| crystal | system | method | remark | result |
|---|---|---|---|---|
| amorphous SiO2 surface with an OH density of 4.1 nm⁻² | reaction O-H* + Ta(NMe2)5 → O-Ta(NMe2)4* + HNMe2 (Ta(NMe2)5 = pentakis(dimethylamido)tantalum) at a full inhibitor layer of (dimethylamino)trimethylsilane (bound by SiMe3(NMe2) + H* → SiC3H9* + C2H7N; 2.8 per nm²), less one molecule per cell,, slab cell with a surface area of 1.45 nm² | optB88-vdW//r²SCAN+rVV10 | not checked against measurements; one patch of a glass that a learned potential made; the slab has a lower form | apparent barrier (transition state vs. separated reactants) -0.44 eV; ETS − EIS, with the adsorbed state as initial state (IS) 0.56 eV; shift of the transition-state energy by the inhibitor, inhibited less uninhibited surface, each at its best site 1.02 eV; energy change of reaction from isolated reactants to adsorbed products -1.06 eV; ΔE, separated reactants → separated products -0.66 eV |
| clean (0001) surface of ruthenium | reaction [C2H3O2]* + Ru(chd)(CO)3 → [C2H3O2]Ru(chd)(CO)2* + CO (Ru(chd)(CO)3 = tricarbonyl(1,3-cyclohexadiene)ruthenium) at a full inhibitor layer of acetic acid (bound by AcOH → C2H3O2* + ½ H2; 7.6 per nm²), less one molecule per cell,, slab cell with a surface area of 1.57 nm² | rev-vdW-DF2//r²SCAN+rVV10 | not checked against measurements; from a constrained structure, not a true saddle | apparent barrier (transition state vs. separated reactants) 1.97 eV; ETS − EIS, with the adsorbed state as initial state (IS) 2.33 eV |